Task: estimate the rev-vdW-DF2 result for the reaction Ru(acac)3(g) + 4 SiH2I2(g) → RuSi(s) + SiI4(g) + 3 CH3CHO(g) + 2 CH3CCH(g) + 2 SiI2(g) + 3 CO(g) + 9/2 H2(g) (acac: acetylacetonate) (remark: this method missed its lab check, putting depositions too far uphill).
Answer: electronic energy change of the reaction, ΔE 9.61 eV, Gibbs free energy of reaction at 200 °C and 1 bar partial pressure of each gas 1.04 eV, Gibbs free energy of reaction at 300 °C and 1 bar partial pressure of each gas -0.55 eV and Gibbs free energy of reaction at 400 °C and 1 bar partial pressure of each gas -2.13 eV

Task: estimate the optB88-vdW//rev-vdW-DF2 result for the reaction IrCl(CO)3(g) + 1/6 B2H6(g) → Ir(s) + 1/3 BCl3(g) + 3 CO(g) + 1/2 H2(g) (remark: this method missed its lab check, putting depositions too far uphill).
Answer: electronic energy change of the reaction, ΔE 1.49 eV, Gibbs free energy of reaction at 200 °C and 1 bar partial pressure of each gas -0.40 eV, Gibbs free energy of reaction at 300 °C and 1 bar partial pressure of each gas -0.74 eV and Gibbs free energy of reaction at 400 °C and 1 bar partial pressure of each gas -1.09 eV

Q: What does optB88-vdW//rev-vdW-DF2 give for the reaction Rh(CH2CHCHCH2)Cp(g) + 47/2 H2O2(g) → Rh(s) + 9 CO2(g) + 29 H2O(g) (remark: this method missed its lab check, putting depositions too far uphill)?
A: The electronic energy change of the reaction, ΔE is -73.84 eV, the Gibbs free energy of reaction at 200 °C and 1 bar partial pressure of each gas is -82.90 eV, the Gibbs free energy of reaction at 300 °C and 1 bar partial pressure of each gas is -84.71 eV and the Gibbs free energy of reaction at 400 °C and 1 bar partial pressure of each gas is -86.45 eV.

Q: What does rev-vdW-DF2 give for the reaction 20 Mo(s) + Mo(CH2CHCH2)Cp(CO)2(g) → 10 Mo2C(s) + MoO2(s) + 5 H2(g) (remark: this method missed its lab check, putting depositions too far uphill)?
A: The electronic energy change of the reaction, ΔE is -9.21 eV, the Gibbs free energy of reaction at 200 °C and 1 bar partial pressure of each gas is -12.23 eV, the Gibbs free energy of reaction at 300 °C and 1 bar partial pressure of each gas is -12.58 eV and the Gibbs free energy of reaction at 400 °C and 1 bar partial pressure of each gas is -12.96 eV.

Task: estimate the optB88-vdW//rev-vdW-DF2 result for the reaction 15/2 Cu(s) + Si2H6(g) → 1/2 Cu15Si4(s) + 3 H2(g) (remark: not checked against measurements).
Answer: electronic energy change of the reaction, ΔE -0.63 eV, Gibbs free energy of reaction at 200 °C and 1 bar partial pressure of each gas -1.78 eV, Gibbs free energy of reaction at 300 °C and 1 bar partial pressure of each gas -1.99 eV and Gibbs free energy of reaction at 400 °C and 1 bar partial pressure of each gas -2.20 eV

Task: estimate the rev-vdW-DF2 result for the reaction 3 Al(CH3CH(CH2)CH3)3(g) + Ti(N(CH3)2)3Cp(g) → Al3Ti(s) + 9 CH3C(CH2)CH3(g) + 3 CH3NCH2(g) + 5/2 C2H4(g) + 7/2 H2(g) (remark: this method missed its lab check, putting depositions too far uphill).
Answer: electronic energy change of the reaction, ΔE 10.46 eV, Gibbs free energy of reaction at 200 °C and 1 bar partial pressure of each gas -1.23 eV, Gibbs free energy of reaction at 300 °C and 1 bar partial pressure of each gas -3.35 eV and Gibbs free energy of reaction at 400 °C and 1 bar partial pressure of each gas -5.47 eV

Task: estimate the r2SCAN+rVV10//rev-vdW-DF2 result for the reaction Mo((CH3)3CN)2(N(CH3)2)2(g) + 16/3 O3(g) → Mo(s) + 12 CO(g) + 15 H2(g) + 4 NO(g) (remark: this method missed its lab check, putting depositions too far uphill).
Answer: electronic energy change of the reaction, ΔE -6.69 eV, Gibbs free energy of reaction at 200 °C and 1 bar partial pressure of each gas -26.70 eV, Gibbs free energy of reaction at 300 °C and 1 bar partial pressure of each gas -30.12 eV and Gibbs free energy of reaction at 400 °C and 1 bar partial pressure of each gas -33.55 eV

Q: What does optB88-vdW//rev-vdW-DF2 give for the reaction Ru(cymene)(tmm)(g) + 28/3 HCHO(g) → Ru(s) + 7 C2H2(g) + 28/3 CO(g) + 37/3 H2(g) (cymene: p-cymene, tmm: trimethylenemethane) (remark: this method missed its lab check, putting depositions too far uphill)?
A: The electronic energy change of the reaction, ΔE is 20.13 eV, the Gibbs free energy of reaction at 200 °C and 1 bar partial pressure of each gas is 5.01 eV, the Gibbs free energy of reaction at 300 °C and 1 bar partial pressure of each gas is 2.46 eV and the Gibbs free energy of reaction at 400 °C and 1 bar partial pressure of each gas is -0.13 eV.